Calculated properties

hydroxylated (1̄11) face of monoclinic-phase ZrO₂ bearing 4.5 bridging OH groups per square nanometer, surface Zr atom (bonded to 6 O; 1.7 Å below the surface's top heavy atom; one of 3 alike) by HSE06 ΔSCF on r2SCAN+rVV10 geometries (remark: its lab check passed, but had no case like this; less sure for a transition metal in a compound) -> Zr 3d5/2 binding energy shift relative to the substrate peak -0.23 eV